Simulation summary

Y2ZrRh3(10-10) surface (P-3m1, trigonal), 8.2 Å thin film by MS-B86bl -> workfunction 2.8 eV
Y4Ir2Pd (R-3m), (10-11) surface, 12.3 Å film by r2SCAN-L -> workfunction 2.9 eV